First-principles data

According to r²SCAN, orthorhombic Mg₆Zn₅Sn in #71 has a nearest neighbours (Mg–Zn) of 2.81 Å and a nearest neighbours (Zn–Sn) of 3.03 Å. At the r2SCAN+U level, Zn3Fe2(SeO3)6 in P21/c shows a nearest neighbours (Se–O) of 1.68 Å, a nearest neighbours (Fe–O) of 1.95 Å and a nearest neighbours (Zn–O) of 1.99 Å. At the r2SCAN+rVV10 level, tetragonal SrSe₃ in #113 shows a nearest neighbours (Se–Se) of 2.39 Å and a nearest neighbours (Sr–Se) of 3.24 Å. At the r²SCAN level, InSb3(PO4)6 in Pc shows a nearest neighbours (P–O) of 1.49 Å, a nearest neighbours (Sb–O) of 1.93 Å and a nearest neighbours (In–O) of 2.08 Å. According to r2SCAN+rVV10, triclinic BaAu₂SiSeS₃ in #1 has a nearest neighbours (Si–S) of 2.14 Å, a nearest neighbours (Si–Se) of 2.30 Å, a nearest neighbours (Au–S) of 2.33 Å and a nearest neighbours (Ba–S) of 3.25 Å. According to r2SCAN+U, monoclinic CrO(PO₄) in #9 has a nearest neighbours (P–O) of 1.52 Å and a nearest neighbours (Cr–O) of 1.53 Å. According to r²SCAN, LaIr3Si7 in R-3c has a nearest neighbours (Ir–Si) of 2.44 Å and a nearest neighbours (La–Ir) of 3.12 Å. At the r2SCAN+rVV10 level, K2NaHgCl5 in Cmc21 shows a nearest neighbours (Na–Cl) of 2.56 Å, a nearest neighbours (Hg–Cl) of 2.57 Å and a nearest neighbours (K–Cl) of 3.02 Å. According to r²SCAN, trigonal K₂PdF₆ in #164 has a nearest neighbours (Pd–F) of 1.92 Å and a nearest neighbours (K–F) of 2.82 Å. At the r²SCAN level, tetragonal Y₂Mo₃O₁₂ in #113 shows a nearest neighbours (Mo–O) of 1.75 Å and a nearest neighbours (Y–O) of 2.24 Å. At the r²SCAN level, cubic HgPaF₆ in #225 shows a nearest neighbours (Pa–F) of 2.10 Å and a nearest neighbours (Hg–F) of 2.63 Å. According to r²SCAN, hexagonal MoRhIr₆ in #187 has a nearest neighbours (Rh–Ir) of 2.69 Å, a nearest neighbours (Ir–Ir) of 2.70 Å and a nearest neighbours (Mo–Ir) of 2.71 Å.